DFT results

InGaZnO4 (amorphous), O atom (bonded to 1 In, 1 Ga and 2 Zn; 3.27 Å from the defect) at interstitial H (charge -1; as H on metal; nearest metals In at 1.9 Å, In at 1.9 Å, Ga at 2.8 Å, Ga at 2.8 Å and Zn at 3.2 Å)
functional: LAK on r2SCAN geometries
remark: such values missed their lab check; a learned potential made the glass; usually not the lowest form at this charge; includes a lasting rearrangement of the glass
NQCC C_Q for ¹⁷O: 4.37 MHz